Compound; Space group; Method; Result
YNi2Zn3; P6/mmm; DFT-r2SCAN; electrical resistivity at 300 K 13.1 μΩ cm
LiMgSb; P63mc, hexagonal; DFT-HSE06; mean atomic volume 24.2 A^3/atom